Computed values

one extra Li atom in organosilicate glass (SiCOH) with a 1:1 methyl:Si ratio, charge state q = +1, arithmetic mean over cells | RPA on r²SCAN's orbitals (remark: not checked against measurements; the glass is a bond-switching model; from 1 of 3 cells) | change in the 10 Å migration barrier from the lowest site, relative to r2SCAN: 0.00 eV
isolated Al atom dissolved in bond-switching-generated amorphous SiO$_{2}$ of standard density, charge state q = +1, arithmetic mean over cells | RPA on r²SCAN's orbitals (remark: not checked against measurements; the glass is a bond-switching model; a lower path may be missing; from 1 of 2 cells) | change in the 10 Å migration barrier from the lowest site, relative to r2SCAN: 0.26 eV
Cu_i in a-SiBCN:H (8% H), charge state q = +1, arithmetic mean over cells | RPA on r²SCAN's orbitals (remark: not checked against measurements; the glass is a bond-switching model; the guest binds to a flaw of the glass in some cells; may be too low, as a lower state was found; from 1 of 3 cells) | change in the 10 Å migration barrier from the lowest site, relative to r2SCAN: -0.43 eV
Cu_i in amorphous MgAl$_{2}$O$_{4}$, charge state q = +1, arithmetic mean over cells | RPA on r²SCAN's orbitals (remark: not checked against measurements; a learned potential made the glass; from 1 of 2 cells) | change in the 10 Å migration barrier from the lowest site, relative to r2SCAN: -0.06 eV
one excess Na atom in organosilicate low-k dielectric (SiCOH) with 1/4 of bridges as CH$_{2}$, charge state q = +1, arithmetic mean over cells | RPA on r²SCAN's orbitals (remark: not checked against measurements; the glass is a bond-switching model; from 1 of 3 cells) | change in the 10 Å migration barrier from the lowest site, relative to r2SCAN: 0.00 eV
K_i in amorphous ZrSiO$_{4}$, charge state q = +1, arithmetic mean over cells | RPA on r²SCAN's orbitals (remark: not checked against measurements; a learned potential made the glass; from 1 of 2 cells) | change in the 10 Å migration barrier from the lowest site, relative to r2SCAN: -0.05 eV
an extra Li atom in hydrogenated amorphous carbon (a-C:H) with 36% H, charge +1, mean over cells | RPA on r²SCAN's orbitals (remark: not checked against measurements; the glass is a bond-switching model; from 1 of 2 cells) | change in the 10 Å migration barrier from the lowest site, relative to r2SCAN: -0.01 eV
interstitial Li impurity in hydrogenated silicon carbonitride dielectric (amorphous SiCN:H, [H] = 21 at.%), charge state q = +1, arithmetic mean over cells | RPA on r²SCAN's orbitals (remark: not checked against measurements; the glass is a bond-switching model; the guest binds to a flaw of the glass in some cells; from 1 of 2 cells) | change in the 10 Å migration barrier from the lowest site, relative to r2SCAN: -0.02 eV
Na_i in amorphous LaAlO$_{3}$, charge state q = +1, arithmetic mean over cells | RPA on r²SCAN's orbitals (remark: not checked against measurements; a learned potential made the glass; from 1 of 2 cells) | change in the 10 Å migration barrier from the lowest site, relative to r2SCAN: 0.04 eV
additional copper atom in an amorphous Si-rich SiN:H matrix with 13 atomic percent hydrogen, charge state q = +1, arithmetic mean over cells | RPA on r²SCAN's orbitals (remark: not checked against measurements; the glass is a bond-switching model; from 1 of 2 cells) | change in the 10 Å migration barrier from the lowest site, relative to r2SCAN: 0.53 eV
Al_i in amorphous Al$_{3}$O$_{3}$N, charge state q = +3, arithmetic mean over cells | RPA on r²SCAN's orbitals (remark: not checked against measurements; a learned potential made the glass; a lower path may be missing; from 1 of 2 cells) | change in the 10 Å migration barrier from the lowest site, relative to r2SCAN: 0.13 eV
interstitial Li solute atom in organically modified silicate glass (SiCOH) with two methyl groups to every three Si, charge state q = +1, arithmetic mean over cells | RPA on r²SCAN's orbitals (remark: not checked against measurements; the glass is a bond-switching model; from 1 of 4 cells) | change in the 10 Å migration barrier from the lowest site, relative to r2SCAN: 0.01 eV
an extra Na atom in amorphous Ta3N5, charge +1, mean over cells | RPA on r²SCAN's orbitals (remark: not checked against measurements; a learned potential made the glass; from 1 of 2 cells) | change in the 10 Å migration barrier from the lowest site, relative to r2SCAN: -0.03 eV
Li_i in amorphous Nb$_{2}$O$_{5}$, charge state q = +1, arithmetic mean over cells | RPA on r²SCAN's orbitals (remark: not checked against measurements; a learned potential made the glass; from 1 of 2 cells) | change in the 10 Å migration barrier from the lowest site, relative to r2SCAN: -0.11 eV
one excess K atom in hydrogenated a-SiN at 20 at.% H, charge state q = +1, arithmetic mean over cells | RPA on r²SCAN's orbitals (remark: not checked against measurements; the glass is a bond-switching model; the guest binds to a flaw of the glass in some cells; from 1 of 4 cells) | change in the 10 Å migration barrier from the lowest site, relative to r2SCAN: -0.08 eV
Al_i in amorphous LaAlO$_{3}$, charge state q = +3, arithmetic mean over cells | RPA on r²SCAN's orbitals (remark: not checked against measurements; a learned potential made the glass; a lower path may be missing; from 1 of 2 cells) | change in the 10 Å migration barrier from the lowest site, relative to r2SCAN: 0.23 eV
extra K atom in OSG (SiCOH) with a CH3:Si ratio of 1:3, charge state q = +1, arithmetic mean over cells | RPA on r²SCAN's orbitals (remark: not checked against measurements; the glass is a bond-switching model; from 1 of 3 cells) | change in the 10 Å migration barrier from the lowest site, relative to r2SCAN: 0.01 eV
an extra Li atom in amorphous SiO2 of low density, charge +1, mean over cells | RPA on r²SCAN's orbitals (remark: not checked against measurements; the glass is a bond-switching model; from 1 of 2 cells) | change in the 10 Å migration barrier from the lowest site, relative to r2SCAN: 0.03 eV
Cs_i in amorphous SiO$_{2}$, charge state q = +1, arithmetic mean over cells | RPA on r²SCAN's orbitals (remark: not checked against measurements; a learned potential made the glass; from 1 of 4 cells) | change in the 10 Å migration barrier from the lowest site, relative to r2SCAN: -0.04 eV
Cu_i in amorphous Hf$_{2}$Si$_{2}$O$_{5}$N$_{2}$, charge state q = +1, arithmetic mean over cells | RPA on r²SCAN's orbitals (remark: not checked against measurements; a learned potential made the glass; from 1 of 2 cells) | change in the 10 Å migration barrier from the lowest site, relative to r2SCAN: 0.00 eV
Na_i in amorphous Si$_{3}$N$_{4}$, charge state q = +1, arithmetic mean over cells | RPA on r²SCAN's orbitals (remark: not checked against measurements; a learned potential made the glass; the guest binds to a flaw of the glass in some cells; a lower path may be missing; from 1 of 4 cells) | change in the 10 Å migration barrier from the lowest site, relative to r2SCAN: -0.03 eV
extra Cu atom in amorphous SiO$_{2}$ with one OH group per six Si, charge state q = +1, arithmetic mean over cells | RPA on r²SCAN's orbitals (remark: not checked against measurements; the glass is a bond-switching model; from 1 of 3 cells) | change in the 10 Å migration barrier from the lowest site, relative to r2SCAN: -0.04 eV
Mo_i in amorphous Nb$_{2}$O$_{5}$, charge state q = +6, arithmetic mean over cells | RPA on r²SCAN's orbitals (remark: not checked against measurements; a learned potential made the glass; a saddle is unconfirmed; a lower path may be missing; from 1 of 2 cells) | change in the 10 Å migration barrier from the lowest site, relative to r2SCAN: 0.27 eV
Cu_i in amorphous TiO$_{2}$, charge state q = +1, arithmetic mean over cells | RPA on r²SCAN's orbitals (remark: not checked against measurements; a learned potential made the glass; from 1 of 3 cells) | change in the 10 Å migration barrier from the lowest site, relative to r2SCAN: 0.20 eV